First-principles data

cubic RhTi7 (space group Fm-3m, #225); LAK (remark: doubtful: it includes the strain energy of another functional's geometry); energy of formation: -0.01 eV per atom
tetragonal Ba2CoAuN (space group P4/mmm, #123); MACE-MPA-0 (machine-learned potential); energy of formation: -0.47 eV per atom
PtPd2Zn6 (space group C2/m); HSE06 (remark: doubtful: it includes the strain energy of another functional's geometry); energy of formation: -0.53 eV per atom
trigonal Ni2Pd4Cu3Sn3 (space group P3m1, #156); PET-OMat-S (machine-learned potential); energy of formation: -0.23 eV per atom
tetragonal IrCo3CuAl3 (space group P4mm, #99); r²SCAN; energy of formation: -0.34 eV per atom
tetragonal Ag2PbSiO4 (space group I-4, #82); MACE-MPA-0 (machine-learned potential); energy of formation: -1.39 eV per atom
trigonal La3LuSc2O9 (space group P3m1, #156); HSE06; energy of formation: -3.51 eV per atom
trigonal Ti3VC2P2 (space group P-3m1, #164); TM (remark: doubtful: it includes the strain energy of another functional's geometry); energy of formation: -1.03 eV per atom
rhombohedral Nb7Co6 (space group R-3m, #166); GGA-PBEsol; energy of formation: -0.22 eV per atom
tetragonal Sr2PdH4 (space group I4/mmm, #139); PET-MAD-S 1.6 (machine-learned potential); energy of formation: -0.59 eV per atom
rhombohedral CrNbO3 (space group R-3, #148); rMS-RPBEl (remark: doubtful: it includes the strain energy of another functional's geometry); energy of formation: -1.96 eV per atom
rhombohedral Al5SeP4 (space group R-3m, #166); PET-MAD-S 1.6 (machine-learned potential); energy of formation: -0.50 eV per atom
rhombohedral CaZnPH (space group R-3m, #166); HSE06 (remark: doubtful: it includes the strain energy of another functional's geometry); energy of formation: -0.76 eV per atom
WMo2Se6 (space group P-6m2); r2SCAN+rVV10; energy of formation: -0.69 eV per atom
tetragonal BaAg2SbSi (space group I4mm, #107); HSE06 (remark: doubtful: it includes the strain energy of another functional's geometry); energy of formation: -0.42 eV per atom
monoclinic ScMo2AlIn3 (space group Cm, #8); r2SCAN+D3(BJ) (remark: doubtful: it includes the strain energy of another functional's geometry); energy of formation: -0.08 eV per atom
cubic Ir7Al (space group Fm-3m, #225); PET-MAD-S 1.6 (machine-learned potential); energy of formation: -0.20 eV per atom
tetragonal TaIrCo6 (space group P4/mmm, #123); LDA (remark: doubtful: it includes the strain energy of another functional's geometry); energy of formation: -0.10 eV per atom
rhombohedral InAl3BAs5 (space group R3m, #160); MACE-MPA-0 (machine-learned potential); energy of formation: -0.16 eV per atom
tetragonal Cs5AuO2S (space group P4/mmm, #123); GGA-PBEsol; energy of formation: -1.04 eV per atom
tetragonal NiAg6Al (space group P4/mmm, #123); r2SCAN+rVV10; energy of formation: 0.09 eV per atom
orthorhombic CaYPt2Ga (space group Imm2, #44); MACE-MPA-0 (machine-learned potential); energy of formation: -1.03 eV per atom
rhombohedral titanium diselenide (space group R-3m, #166); RPA@r2SCAN; energy of formation: -1.20 eV per atom
CrRh12Zn3 (space group P4/mmm); GGA-PBEsol; energy of formation: -0.11 eV per atom